Simulation summary

Calculations on Ir3 Ti5 (space group Im-3m, #229) with DFT-PBEsol yield a lowest optical phonon at the zone centre (negative if imaginary) of 106.4 cm⁻¹. With DFT-PBEsol, we obtain for Hf1 In1 Pd2 (space group P4/mmm, #123) (-1.5% uniaxial deformation along [100]) a lowest optical phonon at the zone centre (negative if imaginary) of 87.19 cm⁻¹. Calculations on Ni2 Sc1 (space group Fd-3m, #227) (external pressure of 2.5 GPa) with PET-MAD-S 1.6 (machine-learned potential) yield a lowest optical phonon at the zone centre (negative if imaginary) of 124.7 cm⁻¹. Calculations on Fe2 Mn1 Ni1 (space group P4/mmm, #123) with DFT-PBEsol (remark: doubtful) yield a lowest optical phonon at the zone centre (negative if imaginary) of 162.8 cm⁻¹. Calculations on Nb4 O5 (space group I4/m, #87) with MACE-MPA-0 (machine-learned potential) yield a lowest optical phonon at the zone centre (negative if imaginary) of 77.54 cm⁻¹. Calculations on Ba1 Fe4 Gd1 O7 (space group I-4, #82) with MACE-MPA-0 (machine-learned potential) yield a lowest optical phonon at the zone centre (negative if imaginary) of -31.49 cm⁻¹. With SevenNet-l3i5 (machine-learned potential), we obtain for Cu2 In1 Li6 (space group Immm, #71) a lowest optical phonon at the zone centre (negative if imaginary) of 81.13 cm⁻¹. Calculations on Pd1 Se4 Sn1 (space group C2/m, #12) (starting from the C2/m structure) with rVV10 yield a lowest optical phonon at the zone centre (negative if imaginary) of 74.16 cm⁻¹. With DFT-PBEsol, we obtain for Al7 Co2 Ni1 Ru4 (space group C2/m, #12) a lowest optical phonon at the zone centre (negative if imaginary) of 135.1 cm⁻¹. Calculations on Mn2CrTiS6 (space group R3) with SevenNet-0 (machine-learned potential) (remark: not the ground state) yield a lowest optical phonon at the zone centre (negative if imaginary) of 51.07 cm⁻¹. With EAM (force field), we obtain for Ag1 Co8 (space group I4/mmm, #139) a lowest optical phonon at the zone centre (negative if imaginary) of 131.1 cm⁻¹. Calculations on Ru2PtGa3 (space group P4/mmm) with SevenNet-0 (machine-learned potential) yield a lowest optical phonon at the zone centre (negative if imaginary) of 46.13 cm⁻¹. With DFT-PBEsol, we obtain for Ta1 Zn3 (space group P-6m2, #187) a lowest optical phonon at the zone centre (negative if imaginary) of 72.46 cm⁻¹. Calculations on NbCo6Ti5 (space group Cmmm) with SevenNet-l3i5 (machine-learned potential) yield a lowest optical phonon at the zone centre (negative if imaginary) of -42.27 cm⁻¹. Calculations on Br4 I2 Rb2 Ti1 (space group C2/m, #12) with PET-OMat-S (machine-learned potential) yield a lowest optical phonon at the zone centre (negative if imaginary) of 11.99 cm⁻¹. With PET-OMat-S (machine-learned potential), we obtain for Fe6PtNi2 (space group P-3m1) a lowest optical phonon at the zone centre (negative if imaginary) of -48.29 cm⁻¹. With DFT-PBEsol, we obtain for Hf3 Ni4 V1 (space group P4/mmm, #123) a lowest optical phonon at the zone centre (negative if imaginary) of 50.27 cm⁻¹. With rigid-ion Morse (force field), we obtain for Ge2 O8 Si1 Ti1 (space group Cmmm, #65) a lowest optical phonon at the zone centre (negative if imaginary) of 205.9 cm⁻¹. Calculations on Al1 F6 Tl2 (space group C2/m, #12) with SevenNet-0 (machine-learned potential) (remark: doubtful: it relaxed to a cell whose proportions differ from the given one's by over 8%) yield a lowest optical phonon at the zone centre (negative if imaginary) of 37.39 cm⁻¹. With MACE-MPA-0 (machine-learned potential), we obtain for MnIr2Sn4 (space group R-3m) (remark: not the ground state) a lowest optical phonon at the zone centre (negative if imaginary) of 47.71 cm⁻¹. With DFT-PBEsol, we obtain for Na2SnF6 (space group P-31m) a lowest optical phonon at the zone centre (negative if imaginary) of 63.24 cm⁻¹, a mean electronic relative permittivity of 2.023, a long-wavelength refractive index (mean over directions) of 1.422 and a birefringence (extraordinary less ordinary index) of 0.004. With DFT-PBEsol, we obtain for Ag4 Fe1 Sc5 (space group P4/mmm, #123) a lowest optical phonon at the zone centre (negative if imaginary) of 47.23 cm⁻¹. Calculations on Ca2HgO3 (space group P-3m1) with DFT-PBEsol yield a lowest optical phonon at the zone centre (negative if imaginary) of 77.77 cm⁻¹, a mean electronic relative permittivity of 5.338 and a long-wavelength refractive index (mean over directions) of 2.310. With PET-MAD-S 1.6 (machine-learned potential), we obtain for Cd1 K2 Pb1 (space group Cmcm, #63) a lowest optical phonon at the zone centre (negative if imaginary) of 34.50 cm⁻¹. With SevenNet-0 (machine-learned potential), we obtain for Ca1 O4 P2 (space group I4/mmm, #139) a lowest optical phonon at the zone centre (negative if imaginary) of -563.3 cm⁻¹. With HSEsol, we obtain for Mo1 Nb7 (space group I4/mmm, #139) a lowest optical phonon at the zone centre (negative if imaginary) of 98.78 cm⁻¹. Calculations on CrSi2 (space group Fddd) with DFT (LDA) yield a lowest optical phonon at the zone centre (negative if imaginary) of 183.5 cm⁻¹. Calculations on β-BeO (biaxial ε_∥ = +0.5%, (001) plane) with DFT-PBEsol yield a lowest optical phonon at the zone centre (negative if imaginary) of 183.9 cm⁻¹, a mean electronic relative permittivity of 3.045, a long-wavelength refractive index (mean over directions) of 1.745 and a birefringence (extraordinary less ordinary index) of -0.018. Experiment gives unstrained BeO (P63mc) an electronic permittivity of 2.95 (square of refractive index), a refractive index of 1.718 (powder, fired at 1700 C) and a size of the birefringence of 0.014 (single crystal). With optB88-vdW, we obtain for Hg1 Se2 Te1 (space group C2/m, #12) a lowest optical phonon at the zone centre (negative if imaginary) of 41.03 cm⁻¹. With SevenNet-l3i5 (machine-learned potential), we obtain for Co2Cu2Ni3 (space group Cm) a lowest optical phonon at the zone centre (negative if imaginary) of 135.0 cm⁻¹. Calculations on Cr7 Ir1 (space group P4/mmm, #123) with DFT-PBEsol (remark: doubtful) yield a lowest optical phonon at the zone centre (negative if imaginary) of 136.7 cm⁻¹. Calculations on Ge2 W1 Zr2 (space group P4/mbm, #127) with DFT-HSE06 yield a lowest optical phonon at the zone centre (negative if imaginary) of 36.27 cm⁻¹.